Formula & Space group & System & measured & Functional & Result \\
\hline
Be3CoO4 & I-42m & - & - & r²SCAN+U & mass density 3.90 g/cm³; ΔE vs. competing phases 104 meV atom⁻¹ \\
Sr2TaVO6 & P4/mbm & - & - & r²SCAN+U & mass density 6.72 g/cm³; ΔE vs. competing phases 14 meV atom⁻¹ \\
zinc-blende CoSe & - & - & CoSe (P63/mmc): cohesive energy = 721 kJ/mol (heats of formation); CoSe (phase not stated): density = 7.65 g/cm³ (hexagonal) & DFT-r2SCAN & mass density 5.44 g/cm³; ΔE vs. competing phases -7 meV atom⁻¹; energy of cohesion 3.93 eV atom⁻¹ \\
Ta3NiSi2C & Fd-3m & spin polarisation off & - & DFT-r2SCAN & mass density 12.08 g/cm³; energy of cohesion 7.11 eV atom⁻¹; Fermi-level density of states 0.343 per eV per atom \\
Na2CrF4 & P21/c & - & - & r²SCAN+U+rVV10 & mass density 3.33 g/cm³; ΔE vs. competing phases 71 meV atom⁻¹ \\
Ni2TaGa & Fm-3m & - & - & DFT-r2SCAN & mass density 11.77 g/cm³; ΔE vs. competing phases 2 meV atom⁻¹; energy of cohesion 5.39 eV atom⁻¹; Fermi-level density of states 0.48 per eV per atom \\
LiSc(SO4)2 & P42/m & - & - & DFT-r2SCAN & mass density 2.39 g/cm³; energy of cohesion 5.01 eV atom⁻¹ \\
Al2TeSe2 & I41md & - & - & r²SCAN+rVV10 & mass density 4.00 g/cm³; ΔE vs. competing phases -18 meV atom⁻¹; energy of cohesion 3.93 eV atom⁻¹ \\
Ac3Pt4Ge4 & C2/m & - & - & DFT-r2SCAN & mass density 11.61 g/cm³; ΔE vs. competing phases 28 meV atom⁻¹; energy of cohesion 5.50 eV atom⁻¹; Fermi-level density of states 0.56 per eV per atom \\
AgAsP3Br & P21 & - & - & DFT-r2SCAN & mass density 4.16 g/cm³; ΔE vs. competing phases 21 meV atom⁻¹; energy of cohesion 3.01 eV atom⁻¹ \\
SrAl2S4 & I-4 & - & - & r²SCAN+rVV10 & mass density 2.69 g/cm³; ΔE vs. competing phases 65 meV atom⁻¹; energy of cohesion 4.75 eV atom⁻¹ \\
LiFeSi2O6 & P21 & - & - & r²SCAN+U & mass density 1.32 g/cm³; ΔE vs. competing phases 140 meV atom⁻¹ \\